DFT results

Compound	Functional	Nearest B neighbor distance in the transition-state geometry of the most favorable hop [Å]	Elevation above the unadsorbed surface's outermost atom at the activated state of the easiest hop [Å]	Bader charge at the transition state of the lowest-barrier hop [e]	Absolute Hirshfeld spin moment of the adatom at the saddle point of the easiest hop [μB]
a single Ag adatom on monolayer h-BN under 1.5% of biaxial tension	r2SCAN+rVV10	2.73	2.71	0.01	0.84